Computed values

crystal; symmetry; case; method; remark; result
C16 Mn1 Nb15; Im-3m; -; DFT (PBEsol); -; "density 7.82 g/cm³; energy above competing phases 63 meV/atom; states at Fermi level 0.41 per eV per atom"
Hf1 Mn1 O3; R3c; -; r²SCAN+U, with HSE06's ε∞; -; highest vibration at Γ, with the longitudinal shift 759 cm⁻¹
S1 Se2 Ti1; P21/m; -; the study of doping limits (r²SCAN+rVV10, against HSE06's band edges); -; "p-type doping limit above the valence-band top -0.43 eV; n-type doping limit below the conduction-band bottom -0.57 eV"
Cr1 Te3 V2; P63/mcm; -; r²SCAN+rVV10; -; "density 6.54 g/cm³; energy above competing phases 40 meV/atom; cohesive energy 4.04 eV/atom; states at Fermi level 0.19 per eV per atom"
ErMg8; P3m1; -; r2SCAN meta-GGA; 4f moments left out; net magnetic moment 0.00 μB per atom
As5 Hf4 Si3; Pmm2; -; r2SCAN meta-GGA; -; volume 17.8 Å³ per atom
Cd2 S4 Si1; I-4; -; r²SCAN+rVV10; -; "shear modulus 21 GPa; Young's modulus 53 GPa"
Ge2 P1 Si9 Zr6; P-1; -; r2SCAN meta-GGA; -; "density 5.30 g/cm³; energy above competing phases 62 meV/atom; cohesive energy 5.51 eV/atom; states at Fermi level 0.35 per eV per atom"
Fe3 Hg3 Ti4; P4/mmm; -; r2SCAN meta-GGA; the magnetic order is undecided; net magnetic moment 0.00 μB per atom
K3Fe2Co10As36; P-3; -; r2SCAN meta-GGA; -; net magnetic moment 0.00 μB per atom
Al1 Ca1 F1 O4 Sr2; Ima2; -; HSEsol; -; volume 13.0 Å³ per atom
(2 0 1)-oriented Ba3 Cu4 Si2 surface; Cmmm; -; r2SCAN meta-GGA; -; work function 2.75 eV
Be2GeSiAs4; I-4; (101) surface; r2SCAN meta-GGA; -; surface energy 1.01 J/m²
NaMo2O5; P-1; -; r2SCAN meta-GGA; -; volume 11.9 Å³ per atom
ZrGeO3; C2/c; -; r2SCAN meta-GGA; -; "density 4.95 g/cm³; cohesive energy 6.35 eV/atom"
B1 Cs2 In1 Te5; Cc; -; r²SCAN+rVV10; -; net magnetic moment 0.00 μB per atom
Na11 Nb4 O16; C2/m; -; r2SCAN meta-GGA; -; "shear modulus 40 GPa; Young's modulus 100 GPa"
B2 Fe2 Th1; Fddd; -; r2SCAN meta-GGA; -; net magnetic moment 0.00 μB per atom
HfSn3S8; P63mc; -; HSE06+D3; -; calculated band gap 1.36 eV
Ca8 Sb2 Te5; Cmcm; -; r²SCAN+rVV10; -; "density 4.00 g/cm³; energy above competing phases 72 meV/atom; cohesive energy 4.02 eV/atom"
Pb1 Pt2 Sn1; P-6m2; H interstitial defect; DFT (PBEsol); -; "binding energy of one added H atom -0.58 eV; volume that one added H atom takes up 6.5 Å³; change of the cell's net moment with one H atom added 0.00 μB"
Sc2ZrS4; I4/mmm; (100) surface; RPBE; -; adsorption energy of whole CO2 in RPBE -0.17 eV
Be3 O12 Si3 Zn4; P-43n; -; HSE06 hybrid DFT; -; calculated least direct gap 4.64 eV
Co4 Mn1 Ni5; Cmmm; -; r2SCAN meta-GGA; -; volume 10.9 Å³ per atom